formula	case	method	remark	result
bare Ru(0001) surface	reaction Ru(tmm)(CO)3 → C7H5O3Ru* + H* (by C-H scission; Ru(tmm)(CO)3 = tricarbonyl(trimethylenemethane)ruthenium) at a full inhibitor layer of (tert-butyl)(dimethylamino)dimethylsilane (bound by SiMe2(tBu)(NMe2) → SiC8H20N* + ½ H2; 1.9 per nm²), 1.57 nm² cell	r²SCAN+rVV10	an unconfirmed saddle; the inhibitors move aside, over an unknown barrier	r‡(C–H) for the reacting atoms 1.47 Å; r‡(H–Ru) for the reacting atoms 1.68 Å; r‡(C–Ru) for the reacting atoms 2.16 Å
bare W(110) surface	reaction Hf(MeCp)2Me2 → C14H19Hf* + H* (by C-H scission; Hf(MeCp)2Me2 = dimethylbis(methylcyclopentadienyl)hafnium) at a full inhibitor layer of acetic acid (bound by AcOH → C2H3O2* + ½ H2; 7.4 per nm²), less one molecule per cell,, 1.48 nm² cell	r²SCAN+rVV10	-	r‡(C–H) for the reacting atoms 1.85 Å; r‡(H–W) for the reacting atoms 2.01 Å; r‡(C–W) for the reacting atoms 3.63 Å